According to LAK on r2SCAN geometries, an O atom (bonded to 4 In; 2.93 Å from the defect) at an O vacancy holding one H (charge +1; as H on metal; the missing O was bonded to 4 In; nearest metals In at 2.2 Å, In at 2.3 Å, In at 2.3 Å, In at 2.4 Å and In at 3.6 Å) in amorphous In-Ga mixed oxide with a molar In-to-Ga ratio of 3:1 (remark: such values missed their lab check; a learned potential made the glass) has an electric quadrupole coupling constant C_Q of the O-17 nucleus of -3.05 MHz.